First-principles data

[r²SCAN+rVV10] amorphous InGaZnO4 with 6.9 OH per nm², reaction O-In(NMe2)2* + H2O → O-In(NMe2)(OH)* + HNMe2 (co-reactant's ligand exchange; following O-H* + In(NMe2)3 → O-In(NMe2)2* + HNMe2; the grafted In is bonded to one O and one OH of the surface), 1.16 nm² cell (remark: one patch of a glass that a learned potential made): In-O bond length of the newly formed bond in the product = 2.09 Å, H-O bond length of the newly formed bond in the product = 0.97 Å